Computed values

PdPt2Zn8 (Immm) / r2SCAN / energy of formation: -0.42 eV per atom
La2Ag3AuAl4 (P-4m2) / r2SCAN / energy of formation: -0.48 eV per atom
Sr$_2$Eu$_2$As$_2$O (I4/mmm) / r2SCAN+rVV10 / energy of formation: -1.91 eV per atom
CsHfSe2F (P21/m) / r2SCAN+rVV10 / energy of formation: -2.26 eV per atom
K$_2$NaScAs$_2$ (Ibam) / r2SCAN+rVV10 / energy of formation: -0.93 eV per atom
Ti$_4$AuPN$_2$ (P$\bar{6}$m2) / r2SCAN / energy of formation: -1.39 eV per atom
BaIn$_3$Ge$_2$ (C2/m) / r2SCAN / energy of formation: -0.28 eV per atom
C$_{18}$H$_{13}$NO$_4$ (P$\bar{1}$) / r2SCAN+rVV10 / energy of formation: -0.19 eV per atom
TlBeMnTe$_3$ (Cmcm) / r2SCAN+rVV10 / energy of formation: -0.39 eV per atom
F₆Li₂U (P3̄1m, trigonal) / r2SCAN+U / energy of formation: -3.64 eV per atom
Y$_2$ScCu$_2$ (P4/mbm) / r2SCAN / energy of formation: -0.14 eV per atom
Y$_3$MgAu$_3$In$_2$ (Amm2) / r2SCAN / energy of formation: -0.84 eV per atom